Calculated properties

Calculations on CsVTeO6 (Imma) with HSE06 yield a calculated band gap of 2.87 eV.